Computed values

r2SCAN+rVV10 predicts that the reaction S-S + HBr → S-Br + H-S of one molecule with one S-S bond in GeS2 glass (at one 2.06 Å bond picked as typical, with the attacked S bonded to 1 S and 1 Ge, and the leaving S to 1 S and 1 Ge at an angle of 102° to the bond, in the product) (remark: a learned potential made the glass) has a d(S_attacked–S_leaving) of 2.68 Å, a r(S_attacked–Br_molecule) of 2.28 Å, a distance between the Br of the molecule and the transferred H of 5.38 Å and a leaving S–transferred H separation of 1.35 Å.